First-principles data

HSE06 predicts that CdF in I4/mmm has a calculated E_g of 0.28 eV.

r2SCANh gives AgAl3S5 in P3m1 an average volume per atom of 20.4 Å³/atom.

PBE gives CuPtF6 in P-1 a net spin moment of 0.12 μB per atom.

r2SCAN+rVV10 gives Zn2P2Se6 in P-1 a crystallographic density D_x of 4.59 g cm⁻³, a formation energy with respect to competing phases of 12 meV/atom and a cohesive energy per atom of 3.04 eV per atom.

r2SCAN predicts that Sm2MnFeO6 in P21/c has an average volume per atom of 11.7 Å³/atom.

r2SCAN+U predicts that CuSc2TiO6 in P21/c has a maximum local moment m_max of 0.56 Bohr magnetons, a saturation magnetic polarisation J_s of 0.00 T and a min(E_non-FM) − E_FM of -118 meV per magnetic atom.

r2SCAN+U fit to orders predicts that K2MnOF4 in P4/mmm (transition: Néel) has a θ_CW (fit to energies of magnetic configurations) of -488 K, a width of the magnon spectrum from mapping the energies of magnetic orders onto a spin model of 77 meV and a spin-wave velocity (total-energy mapping) of 42.5 km/s.

r2SCAN+rVV10 gives Mn2MoO6 in P42/mnm a maximum local moment m_max of 3.15 Bohr magnetons, a saturation magnetic polarisation J_s of 0.00 T and a min(E_non-FM) − E_FM of -26.3 meV per magnetic atom.

PBE gives LuFe2P2 in I4/mmm a net spin moment of 0.00 μB per atom.

r2SCAN predicts that PdAuHg in P4mm (remark: the crystal is unstable) has a reaction exothermicity with solid sulfur of 1.04 eV per atom.

r2SCAN+rVV10 predicts that Rb2AgCuCl6 in Fm-3m has a crystallographic density D_x of 3.85 g cm⁻³, a formation energy with respect to competing phases of 3 meV/atom, a cohesive energy per atom of 3.09 eV per atom and a total density of states (TDOS) at E_F of 0.24 per eV per atom.

PBE gives Tl2MnGeTe4 in I-42m a net spin moment of 0.00 μB per atom.